Computed values

SCAN predicts that hexagonal SrGa₂ (#191) ([1-100] axis strained by -4.5%, remaining dimensions unchanged) has a DOS within ~0.2 eV of EF of 0.382 states/eV per atom, a mean carrier speed at the Fermi energy of 6.283 10⁵ m/s and a uniaxial stress σ (positive in tension) of -6.378 GPa.